First-principles data

| Formula | Space group | Functional | Energy of formation [eV per atom] |
|---|---|---|---|
| hexagonal Mg2NiGa | P6_3/mmc | r2SCAN meta-GGA | -0.26 |